Simulation summary

| Compound | Space group | System | Method | Remark | Result |
|---|---|---|---|---|---|
| tetragonal Ta3NbNi12 | P4/mmm, tetragonal | interstitial C atom (C(i)) | r2SCAN meta-GGA | - | binding energy (BE) of one additional C atom -1.17 eV; volume occupied by a single inserted C atom 9.2 Å3; net spin moment change of the simulation cell after inserting one carbon atom 0.00 Bohr magnetons |
| hexagonal LaPt4 | P6/mmm, hexagonal | interstitial C atom (C(i)) | r2SCAN meta-GGA | - | binding energy (BE) of one additional C atom -0.67 eV; volume occupied by a single inserted C atom 8.1 Å3; net spin moment change of the simulation cell after inserting one carbon atom 0.00 Bohr magnetons |
| triclinic Pd13Ge2 | P-1, triclinic | interstitial C atom (C(i)) | r2SCAN meta-GGA | - | binding energy (BE) of one additional C atom -0.56 eV; volume occupied by a single inserted C atom 8.8 Å3; net spin moment change of the simulation cell after inserting one carbon atom 0.00 Bohr magnetons |
| rhombohedral Ni3Ge2 | R-3m, rhombohedral | interstitial C atom (C(i)) | r2SCAN meta-GGA | - | binding energy (BE) of one additional C atom -1.96 eV; volume occupied by a single inserted C atom 12.6 Å3; net spin moment change of the simulation cell after inserting one carbon atom 0.00 Bohr magnetons |
| τ-boride Ti3Ni20B6 | - | interstitial C atom (C(i)) | r2SCAN meta-GGA | in a cell of 29 atoms | binding energy (BE) of one additional C atom -2.08 eV; volume occupied by a single inserted C atom 7.1 Å3 |
| orthorhombic V3Pd22In7 | Cmmm, orthorhombic | interstitial C atom (C(i)) | r2SCAN meta-GGA | - | binding energy (BE) of one additional C atom 1.01 eV; volume occupied by a single inserted C atom 5.1 Å3; net spin moment change of the simulation cell after inserting one carbon atom 2.32 Bohr magnetons |